Task: estimate the MACE-MPA-0 (machine-learned potential) result for Fe5Pt4Ni4 (I4/m).
Answer: lowest q = 0 optical phonon frequency ν_opt (minus sign if imaginary) 77.52 cm^-1

Q: What does optB86b-vdW give for intermetallic PtAg₃ (Pm3̄m) (sheared by +3.6% between the [001] and [110] axes)?
A: The calculated energy band gap is 0.00 eV.